DFT results

At the r2SCAN with semicore states level, a Ga atom (bonded to 4 O at 1.82 to 1.87 Å) in amorphous Ga-Zn oxide (Ga:Zn = 1:2) (defect-free, quenched sample 3) (remark: such values missed their lab check; a learned potential made the glass; the sign means little, as η is near 1) shows a ⁷¹Ga quadrupole coupling constant (C_Q) of -19.5 MHz.
According to DFT-r2SCAN, a Ga atom (bonded to 4 O; 3.03 Å from the defect) at interstitial H (charge -1; as a hydroxyl; nearest metals Zn at 2.2 Å, Ga at 2.5 Å, Zn at 2.5 Å, Zn at 2.7 Å and Ga at 3.0 Å) in amorphous Ga-Zn oxide (Ga:Zn = 1:1) (remark: such values missed their lab check; a learned potential made the glass; metals trap two of the electrons; the sign means little, as η is near 1) has a ⁷¹Ga quadrupole coupling constant (C_Q) of 14.5 MHz and a η (EFG) of 0.99.
According to LAK on r2SCAN geometries, a Ga atom (bonded to 4 O; 3.86 Å from the defect) at interstitial H (charge +1; as a hydroxyl; nearest metals Zn at 2.3 Å, Ga at 2.6 Å, In at 2.6 Å, In at 2.7 Å and Ga at 2.9 Å) in a-InGaZnO (In:Ga:Zn = 2:3:1) (remark: such values missed their lab check; a learned potential made the glass) has a ⁷¹Ga quadrupole coupling constant (C_Q) of 10.1 MHz.
According to LAK on r2SCAN geometries, a Ga atom (bonded to 4 O at 1.81 to 1.88 Å) (the 2nd highest in coupling of 4 such) in amorphous GaZnO_x (Ga/Zn = 5/1) (defect-free, quenched sample 6) (remark: such values missed their lab check; a learned potential made the glass) has a ⁷¹Ga quadrupole coupling constant (C_Q) of 14.2 MHz.